First-principles data

Formula & Space group & System & Theory & Result \\
\hline
cubic silver niobium sulfide Ag$_{3}$NbS$_{4}$ & P$\bar{4}$3m, #215 & - & DFT (LDA) & formation energy per atom -0.52 eV per atom \\
InAl4Sb5 & R3m & at 3 GPa & vdW-DF2 & m$_{h}$* (harmonic average over directions) 0.189 mₑ \\
Dy3Co2PtIn3 & P-62m & - & DFT (PBE) & a-axis lattice constant 7.392 Å; cell parameter along the c axis 3.966 Å \\
cubic strontium magnesium iron hydride SrMgFeH$_{6}$ & F$\bar{4}$3m, #216 & - & DFT (PBEsol) & static relative permittivity 19.9 \\